With rev-vdW-DF2, we obtain for Nb(CH3)Cl2 surface species on a NbSi2(10-12) slab with silicon termination (remark: the surface itself rearranges) a net Bader charge on the adsorbate of -0.23 e, a work function change on adsorption (one adsorbate per 1.53 nm²) of 0.15 eV and a highest harmonic wavenumber of the adsorbate of 3022 cm-1.
With CCSD(T)//ωB97X-D3(BJ), we obtain for gaseous CoI(CO) (name: carbonyliodocobalt) (remark: not checked against measurements) a vertical ionization energy of 8.68 eV and an adiabatic electron affinity of 2.10 eV.
With PBE0-D3(BJ)//ωB97X-D3(BJ), we obtain for the gas-phase dissociative electron attachment e⁻ + MoO2MeCl → Mo(O)MeCl⁻ + O (remark: not checked against measurements) a thermochemical threshold energy at 0 K of 4.79 eV.
With harmonic transition-state theory on r²SCAN+rVV10//rev-vdW-DF2, we obtain for the elementary step CH3CO* → CH3C* + O* at the Co/Si-terminated (110) surface of CoSi2 (remark: the same calculation in rev-vdW-DF2 missed its lab check on barriers) a log10 of the forward rate constant in s⁻¹ (200 °C) of 6.2, a log10 of the forward rate constant in s⁻¹ (300 °C) of 7.3, a log10 of the forward rate constant in s⁻¹ (400 °C) of 8.1 and a log10 of the backward rate constant in s⁻¹ (300 °C, per site at unit coverages) of -4.7.
With HSE06 (partly with r²SCAN force constants) + T-matrix and Boltzmann transport, we obtain for a C_O center in B1 MgO (neutral charge state, spin moment 2 μ_B, defect density 1×10²⁰ cm⁻³, within the RTA at 300 K) (remark: the same calculation in r2SCAN missed its lab check; leaves out scattering by the defect's spin or reorientation; the change in the bonds probably reaches beyond the atoms calculated) a phonon frequency (below which 50% of the heat is carried) of 6.0 THz and a phonon mean free path (below which 50% of the heat is carried) of 34 nm.
Calculations on [Si(C2O4)2(OH)2]²⁻ in aqueous solution (octahedral, singlet, ligand bound by 4 carboxyl O; ligand, in any protonation state: oxalate) with ωB97M-V/SMD//B3LYP-D4 with no outer waters yield a lowest Wiberg bond order from Si to the ligand's carboxyl O of 0.43, a highest Wiberg bond order from Si to the ligand's carboxyl O of 0.44 and a Wiberg bond order from Si to hydroxide of 0.64.
With transition-state theory on r²SCAN+rVV10, we obtain for the reaction C2H5S* → C2H4 + SH* at a full inhibitor layer of diethyl sulfide (bound by Et2S → C2H5S* + C2H5*; 2.7 per nm²) on clean W(110) surface (lateral cell area: 1.48 nm²) (remark: this method missed its lab check on layers' densities and losses; a higher saddle may lie on the way; the loss may only thin the layer; with estimated vibrations) a log10 of the net rate per site in s⁻¹, ignoring competing reactions (150 °C) of -3.2, a log10 of the net rate per site in s⁻¹, ignoring competing reactions (250 °C) of 0.0, a log10 of the net rate per site in s⁻¹, ignoring competing reactions (350 °C) of 2.2 and a log10 of the net rate per site in s⁻¹, ignoring competing reactions (450 °C) of 3.7.
Calculations on ion-pair production in the gas phase (e + CrOF3 → CrF3⁺ + O⁻ + e) with r²SCAN-D4//ωB97X-D3(BJ) (remark: not checked against measurements) yield a thermochemical threshold energy at 0 K of 13.99 eV.
With rev-vdW-DF2, we obtain for gaseous Si8H8O12 (SMILES O1[SiH]2O[SiH]3O[SiH]4O[SiH]1O[SiH]1O[SiH](O2)O[SiH](O3)O[SiH](O4)O1) (from the crystal with space group R-3, 1 formula unit per primitive cell) a dipole moment of 0.00 D, a lowest harmonic wavenumber of 15 cm-1 and a mean Si-O bond length of 1.636 Å.
With transition-state theory on ωB97M-V//r²SCAN+rVV10, we obtain for the reaction N-H* + Hf(OiPr)4 → N-Hf(OiPr)3* + iPrOH (Hf(OiPr)4 = tetraisopropoxohafnium) at a full inhibitor layer of acetic acid (bound by AcOH + NH2* → C2H3O2* + NH3; 4.3 per nm²) on non-crystalline Si3N4 with 4.3 surface NH2 and 4.3 surface NH per square nanometer (at a gas pressure of 10 Pa, in a 1.16 nm² simulation cell) (remark: not checked against measurements; its edge-sharing tetrahedra may be unusually reactive; one patch of a glass that a learned potential made; the slab has a lower form; with estimated vibrations) a log10 of the reverse rate constant in s⁻¹ (250 °C) of 7.3 and a log10 of the reaction probability per collision (250 °C) of -14.2.
With HSE06, we obtain for AlLu3Ni8 (P63/mmc, #194) (r2SCAN-relaxed structure) a ballistic conductance per area (across the (0001) plane) of 0.502 ×10¹⁵ S/m², a ballistic conductance per area (across the (10-10) plane) of 0.322 ×10¹⁵ S/m², a ballistic conductance per area (across the (11-20) plane) of 0.326 ×10¹⁵ S/m² and a ballistic conductance per area (across the (10-11) plane) of 0.350 ×10¹⁵ S/m².
With r²SCAN+rVV10, we obtain for RuO4 adsorbed on a full inhibitor layer of trichloro(propyl)silane (bound by Si(nPr)Cl3 → SiC3H7Cl2* + Cl*; 2.0 per nm²), less one molecule per cell, on bare Cu(111) (1.48 nm² cell) (remark: not checked against measurements) a molecular adsorption energy (negative if bound) of -3.63 eV.
With CCSD(T)//ωB97X-D3(BJ), we obtain for the gas-phase ligand exchange MoCl5 + AlH(CH3)2 → MoHCl4 + Al(CH3)2Cl (remark: not checked against measurements) a reaction enthalpy at 298 K of -117.2 kJ/mol.
Calculations on interstitial-type O defect near the boundary of non-crystalline HfO2 on non-crystalline InGaZnO4 (0.5 Å into the amorphous HfO2 from interface 1, bonded to 1 O + 1 Zn at charge +2, bonded to 1 Hf + 1 In + 1 Zn at charge -2) with HISS (remark: one site in one model; includes a wider rearrangement of the stack; the defect moves or rebonds away from this site; not converged with the cell's size; its depth differs with its charge; the same calculation in HSE06 missed its lab check) yield an effective correlation energy U (charge -1) of -1.47 eV.
Calculations on the intrinsic SF on (111) in AsIn (F-43m, #216) with LDA on r²SCAN geometries yield a step in an electron's potential energy across the fault (going towards the cation face) of 0.014 eV.
Calculations on anatase TiO2 with 2 Ga for Ti and 1 O vacancy in 12 formula units (lowest arrangement found, stress-free, space group C2/m, the ideal anatase cell's axes a ≤ b) with PBEsol (remark: not checked against measurements) yield a lattice constant a of 3.691 Å, a lattice constant b of 3.814 Å, a lattice constant c of 9.816 Å, a volume per formula unit of 34.54 Å³ and a largest deviation of a cell angle from 90° of 1.3 degrees.